First-principles data

With r2SCAN+D3(BJ)-ATM, we obtain for O1 S3 Si2 (#5) a static relative permittivity of 6.4.

With r2SCAN+D3(BJ)-ATM, we obtain for Au2 Ba1 O4 (#88) (uniaxial [001] strain of +1.2%) a static relative permittivity of 10.1.

With PBEsol, we obtain for Al3 B1 P4 (#25) (remark: doubtful) a static relative permittivity of 11.1.

Calculations on C6 Mg1 N6 O6 Sr2 (#148) with r2SCAN yield a static relative permittivity of 8.2.